Q: What does SevenNet-0 (machine-learned potential) give for YFe5 (P6/mmm) (-3% biaxial strain in the (0001) plane, other dimensions held)?
A: The E_strain is 18.21 meV atom⁻¹ and the average in-plane stress (tensile positive) is -7.400 GPa.

Q: What does LAK give for rhombohedral ordered InP0.5As0.25Sb0.25 (R3m, rhombohedral) (+1.6% biaxial strain in the (0001) plane, other dimensions held)?
A: The E_strain is 5.565 meV atom⁻¹ and the average in-plane stress (tensile positive) is 1.936 GPa.

Q: What does PBEsol give for cubic perovskite caesium cadmium fluoride (Pm-3m, cubic) (-2.4% biaxial strain in the (001) plane, other dimensions held)?
A: The E_strain is 11.17 meV atom⁻¹ and the average in-plane stress (tensile positive) is -4.372 GPa.

Q: What does PBEsol give for rhombohedral ordered AlP0.5As0.5 (R3m, rhombohedral) (+2.4% shear strain between [0001] and [1-100])?
A: The E_strain is 1.427 meV atom⁻¹ and the tangential stress is 0.876 GPa.

Q: What does PET-OMat-S (machine-learned potential) give for β-molybdenum digermanide (I4/mmm, tetragonal) (+3.6% shear strain between [100] and [001])?
A: The E_strain is 7.778 meV atom⁻¹ and the tangential stress is 4.478 GPa.

Task: estimate the PET-OMat-S (machine-learned potential) result for orthorhombic TiAl2 intermetallic (Cmmm, orthorhombic) (-1.2% uniaxial strain along [100]).
Answer: E_strain 0.936 meV atom⁻¹ and tension-positive uniaxial stress -1.584 GPa

Q: What does Tersoff (force field) give for rhombohedral ordered Si0.5Ge0.5 (R-3m, rhombohedral) (+3% uniaxial strain along [11-20])?
A: The E_strain is 8.427 meV atom⁻¹ and the tension-positive uniaxial stress is 4.246 GPa.

Task: estimate the PET-OMat-S (machine-learned potential) result for monoclinic Li2Pt7Pd7 intermetallic (C2, monoclinic) (+1.5% biaxial strain in the (001) plane, other dimensions held).
Answer: E_strain 7.832 meV atom⁻¹ and average in-plane stress (tensile positive) 5.384 GPa